Calculated properties

crystal, case, method, remark, result
Si(001) 2x1 (rest of the surface covered with Cl), "reaction C2H4(g) → C2H4* (addition to dangling bonds; one C atom bonds to each site) at the two atoms of one dimer (bare Si and bare Si), 2.36 nm² surface cell", rev-vdW-DF2//r²SCAN+rVV10, r2SCAN+rVV10 missed its lab check on barriers, energy barrier relative to the adsorbed reactants 0.07 eV; barrier height measured from the separated reactants -0.89 eV; ΔE‡_rev 1.50 eV
α-cristobalite SiO2(101) with 4.9 single silanols per nm², "reaction O-H* + SiMe3(NMe2) → O-SiMe2(NMe2)* + CH4 (first ligand exchange), 1.63 nm² cell", RPBE//r²SCAN+rVV10, r2SCAN+rVV10 missed its lab check on barriers; a higher saddle may lie on the way, activation barrier relative to the adsorbed state 1.99 eV; ETS − E(separated reactants) 2.00 eV; barrier for the back reaction of the adsorbed products 2.90 eV